Simulation summary

With LDA, we obtain for Al₃Co in Pm-3m (remark: doubtful) a mean Fermi velocity of 5.544 10⁵ m/s.
With PBEsol, we obtain for NbN in P63/mmc (on the lattice of HfN) (remark: doubtful) a mean Fermi velocity of 4.919 10⁵ m/s.
With PBE+D3(BJ), we obtain for CdI2-type PtSe₂ (remark: doubtful) a mean Fermi velocity of 4.291 10⁵ m/s.
With AM05, we obtain for As in Pm-3m a mean Fermi velocity of 16.85 10⁵ m/s.